Simulation summary

Within r2SCAN+rVV10 and r2SCAN, ordered Mg0.5Zn0.5Se in Pmn21 is found to have a polaron effective mass mp* (holes) of 1.3 m_0.

Within r2SCAN with HSE06 band edges, interstitial Ge in CaGeO3 wollastonite in P-1 (in the growth that favours it most) (remark: further charges may be stable) is found to have a formation energy in the +1 charge state with the Fermi level at the valence band maximum of -0.09 eV.

Cd1 Mg2 S5 Zn2 in I-4m2 was studied in r²SCAN, where its root-mean-square displacement of Mg along one axis at 0 K equals 0.059 Å, its root-mean-square displacement of Cd along one axis at 0 K equals 0.046 Å, its root-mean-square displacement of Zn along one axis at 0 K equals 0.048 Å and its root-mean-square displacement of S along one axis at 0 K equals 0.052 Å.

Au1 Ca1 Mg1 in P4/nmm was studied in r²SCAN, where its main component Vzz of the EFG tensor at Au equals -4.75 ×10²¹ V/m².

Within r2SCAN+SOC, Y2CoGe in Amm2 is found to have a magneto-crystalline anisotropy energy density K_MCA of 0.31 MJ/m³ and a magnetocrystalline anisotropy energy of 0.17 meV per magnetic atom.

The Ba self-interstitial in Ba2 Nb2 O7 in Cmc21 (at the allowed chemical potentials that minimize its formation energy) was studied in r2SCAN with HSE06 band edges, where its formation energy in the +2 charge state with the Fermi level at the valence band maximum equals -3.96 eV, its formation energy in the +1 charge state with the Fermi level at the valence band maximum equals -0.01 eV and its formation energy in the 0 charge state with the Fermi level at the valence band maximum equals 3.97 eV.

Cr2 Mo1 O8 Pa1 in C2 was studied in r2SCAN+U, where its magnetization equals 0.63 T.

P on W's site in 2H-WS2 in P63/mmc was studied in HSE (remark: further charges may be stable), where its charge-state transition level (−/0) referenced to the VBM equals 0.28 eV and its charge-state transition level (−/0) under the CBM equals 1.27 eV.

Within GW (G0W0@r2SCAN), Cu2 S2 Se1 Si1 in Imm2 is found to have a calculated VBM–CBM gap of 1.38 eV.

Within r2SCAN with HSE06 band edges, the O vacancy in B1 La3 N2 O3 in Pnma (Wyckoff 4c, x = 0.4, y = 0.25, z = 0.42, in the chemical potential limit that most favors the defect) (remark: further charges may be stable) is found to have a formation energy in the 0 charge state with the Fermi level at the valence band maximum of 0.73 eV.

Within r²SCAN, CaPtZn in Pnma is found to have a main component Vzz of the EFG tensor at Pt of 14.6 ×10²¹ V/m² and an electric field gradient asymmetry η at the platinum nucleus of 0.49.

F6 Mo1 Na1 Rb2 in Fm-3m was studied in GW (G0W0@r2SCAN), where its energy separation between the spin-up and spin-down valence band maxima equals 4.65 eV.

Co1 Ni2 Ti1 in Amm2 was studied in r2SCAN+SOC, where its magneto-crystalline anisotropy energy density K_MCA equals 0.12 MJ/m³, its magnetocrystalline anisotropy energy equals 0.033 meV per magnetic atom, its μ₀H_K equals 1.3 T, its magnetic hardness parameter κ equals 1.63 and its theoretical limit of the magnetic energy product (BH)_max equals 11 kJ/m³.

Within r²SCAN, B1 Ir2 Rh1 Y1 in P4/mmm is found to have an unsigned quadrupole coupling constant (QCC) of Ir of 293 MHz and a position of the highest-frequency peak in the iridium NQR spectrum of 149 MHz.

Within r²SCAN, the 197Au Mössbauer resonance in Au1 Ca6 Pt1 in Amm2 is found to have an Au Mössbauer ΔEQ of 1.11 mm/s, a main component Vzz of the EFG tensor at Au of 10.5 ×10²¹ V/m² and an electric field gradient asymmetry η at the gold nucleus of 0.01.

N-type conduction in Cs2 S4 Zn3 in Ibam was studied in HSE06+SOC, where its 900 K Seebeck coefficient when doped to 1e+21 carriers per cubic centimeter equals -75 μV K⁻¹.

Within r²SCAN, Be4Te3Se in P-4m2 (remark: signs depend on the cell's orientation) is found to have an electrooptic constant r51 of 0.29 pm/V and an electrooptic constant r13 of 0.21 pm/V.

tetragonal NbAs (001) on top of tetragonal ZrO2 (001) was studied in r2SCAN+rVV10 with HSE06 band edges (remark: this method failed a lab check: a barrier's change between two metals on one substrate), where its n-type Schottky barrier equals 1.37 eV.

Within r2SCAN+rVV10, InGaSeS2 in Cmc21 is found to have a root-mean-square displacement of In along one axis at 298 K of 0.108 Å, a root-mean-square displacement of Ga along one axis at 298 K of 0.106 Å, a root-mean-square displacement of Se along one axis at 298 K of 0.102 Å and a root-mean-square displacement of S along one axis at 298 K of 0.104 Å.

Within r²SCAN, Ba1 Nb1 O6 V1 in P3 is found to have a polaron effective mass mp* (holes) of 6.7 m_0.

MgCoPd6 in P4/mmm was studied in r2SCAN+SOC, where its magneto-crystalline anisotropy energy density K_MCA equals 0.57 MJ/m³, its magnetocrystalline anisotropy energy equals 0.42 meV per magnetic atom, its μ₀H_K equals 4.4 T, its magnetic hardness parameter κ equals 2.57 and its theoretical limit of the magnetic energy product (BH)_max equals 22 kJ/m³.

Within r2SCAN+SOC, n-type conduction in Se4 Te1 in Cc (remark: The undoped crystal's own electrons and holes change the coefficient by 10 μV/K or more up to 10¹⁸ per cm³ at 600 K and up to 10¹⁹ at 900 K, and the second set's often at heavier doping and lower temperature too. Those values, of which some even have their sign reversed, hang on the gap, and on giving electrons and holes the same relaxation time. r2SCAN usually makes a gap too narrow. HSE06 gives these bands a gap of 1.09 eV) is found to have a 900 K Seebeck coefficient when doped to 1e+18 carriers per cubic centimeter of 100 μV K⁻¹.

The 193Ir Mössbauer spectrum of IrPt2Au in R-3m was studied in r²SCAN, where its Ir Mössbauer ΔEQ equals 0.25 mm/s, its main component Vzz of the EFG tensor at Ir equals 1.65 ×10²¹ V/m² and its electric field gradient asymmetry η at the iridium nucleus equals 0.00.

As1 Sb1 Sn1 Zn1 in R3m was studied in r2SCAN+rVV10, where its r.m.s. amplitude of thermal vibration of As along the c-axis at T = 298 K equals 0.115 Å and its r.m.s. amplitude of thermal vibration of As transverse to the c-axis at T = 298 K equals 0.108 Å.